First-principles data

At the r²SCAN + T-matrix and Boltzmann transport level, Mg_C in 4H-SiC (4H polytype, quasi-cubic (k) C site, charge +2, 2 unpaired electrons, Mg relaxed off the site, no free-carrier scattering, 1e20 defects/cm³, averaged over directions) (remark: this method missed its lab check on dopants that give free carriers; leaves out scattering by the defect's spin or reorientation; may not be converged in the phonon mesh) shows a phonon thermal conductivity at 300 K with the defect's mass mismatch but unchanged force constants of 390 W/(m K).
According to PBEsol (partly with r²SCAN force constants) + T-matrix and Boltzmann transport, interstitial Na in C (space group Fd-3m) (charge +1, no free-carrier scattering, 1e20 defects/cm³) (remark: the same calculation in r2SCAN missed its lab check on dopants that give free carriers; from a small supercell, whose images affect the defect strongly) has a lattice thermal conductivity κ_L at 300 K with the defect modeled as a massless force-constant perturbation of 703 W/(m K).
At the HSE06 (partly with r²SCAN force constants) + T-matrix and Boltzmann transport level, Na_In in ZnInGaO4 (space group No. 160) (ordered model, charge -2, no free-carrier scattering, 1e20 defects/cm³, averaged over directions) (remark: the same calculation in r2SCAN missed its lab check on dopants that give free carriers; the defect's scattering is probably a little low; the change in the bonds probably reaches beyond the atoms calculated; the real, disordered material conducts heat much less well) shows a κ_L (300 K, boundary MFP 20 nm) of 5.23 W/(m K), a κ_L (300 K, boundary MFP 100 nm) of 9.06 W/(m K) and a κ_L (300 K, boundary MFP 1000 nm) of 15.2 W/(m K).
At the r²SCAN + T-matrix and Boltzmann transport level, Mn_Al in wurtzite AlN (neutral, 4 unpaired electrons, 1e20 defects/cm³, averaged over directions) (remark: this method missed its lab check; leaves out scattering by the defect's spin or reorientation) shows a phonon thermal conductivity at 300 K with the defect's mass mismatch but unchanged force constants of 232 W/(m K) and a lattice thermal conductivity κ_L at 300 K including only the force-constant perturbation of the defect of 190 W/(m K).
At the HSE06 (partly with r²SCAN force constants) + T-matrix and Boltzmann transport level, Sb_B in BN (space group No. 216) (charge +2, no free-carrier scattering, 1e20 defects/cm³) (remark: the same calculation in r2SCAN missed its lab check on dopants that give free carriers; the defect's scattering is probably a little low; from a small supercell, whose images affect the defect strongly) shows a κ_L (300 K, boundary MFP 20 nm) of 57.4 W/(m K), a κ_L (300 K, boundary MFP 100 nm) of 139 W/(m K) and a κ_L (300 K, boundary MFP 1000 nm) of 227 W/(m K).